First-principles data

We ran r2SCAN on PdAuZnAl [P4mm] and found that its absorption cross section per unit volume of a small sphere in water from 400 to 700 nm is 27 μm²/μm³ and its absorption cross section per unit volume of a small sphere in water from 700 to 1350 nm is 1.5 μm²/μm³.
When Mg6GaAl [P4/mmm] is calculated with r2SCAN, the Mg–Al nearest-neighbor distance is 3.06 Å, the Mg–Ga nearest-neighbor distance is 3.06 Å and the shortest Mg–Mg distance is 3.06 Å.
When Y3Ag4SnS8 [R-3m] is calculated with r2SCAN, the ΔH_f is -1.22 eV per atom.
We ran r2SCAN+U on Na6NiCl8 [Fm-3m] and found that its occupation n_3d per Ni atom is 8.3, its centre of gravity of the occupied Ni 3d states with respect to the top of the valence band is -2.72 eV, its occupation n_3p per Cl atom is 5.7 and its centre of gravity of the occupied Cl 3p states with respect to the top of the valence band is -1.29 eV.
We ran r2SCAN on Ba3Au2In7 [R-3m] and found that its ε″ (interband, 0.5 eV) is 72, its ε″ (interband, 0.75 eV) is 48, its ε″ (interband, 1 eV) is 40, its ε″ (interband, 1.25 eV) is 35, its ε″ (interband, 1.5 eV) is 26 and its ε″ (interband, 2 eV) is 18.
When FeTaO4 (iron orthotantalate) [Pna21] is calculated with r2SCAN+U, the absolute value of the spin moment μ_S at the Fe site (SOC included) is 3.92 Bohr magnetons.
We ran r2SCAN on YRh2Ga3 [Cmcm] and found that its ε″ (interband, 0.5 eV) is 38, its ε″ (interband, 0.75 eV) is 44, its ε″ (interband, 1 eV) is 37, its ε″ (interband, 1.25 eV) is 26, its ε″ (interband, 1.5 eV) is 22 and its ε″ (interband, 2 eV) is 15.
We ran r2SCAN on Y4Au3Sn [Pmm2] and found that its intensity reflection coefficient at 450 nm is 42 %, its intensity reflection coefficient at 550 nm is 48 %, its intensity reflection coefficient at 633 nm is 52 % and its intensity reflection coefficient at 650 nm is 53 %.
We ran r2SCAN on La2IrAgGa [P21/m] and found that its bare intraband plasma frequency ħω_p is 2.90 eV, its minimum Drude plasma frequency over polarization directions is 2.49 eV, its lowest bulk plasmon energy is 12.55 eV, its plasmonic FOM (−Re ε/Im ε) at 633 nm is 0.10, its solar absorptivity of the opaque material is 42 % and its daylight transmission at 10 nm thickness is 28 %.
We ran r2SCAN+rVV10 on La6RhSe5 [C2/m] and found that its average interband contribution to Im(ε) in the 800–2500 nm range is 25.
When RaSn(BO3)2 [R-3] is calculated with r2SCAN, the average electron effective mass is 0.59 m₀.
When Ti5TaRh6 [Immm] is calculated with r2SCAN, the ρλ product along the least favorable axis is 26.7 ×10⁻¹⁶ Ω m².